DFT results

Crystal & Space group & Case & Method & Remark & WF [eV] & measured \\
\hline
(011) orthorhombic PtSi surface & Pnma & outer planes as cut: Pt2/Si2/Si2/Pt2 at depths of 0.0/0.9/1.9/2.7 Å, axes: 5.7 × 3.6 × 6.0 Å & rev-vdW-DF2 & not checked against measurements & 5.2 & PtSi (Pnma): work function = 4.97 eV \\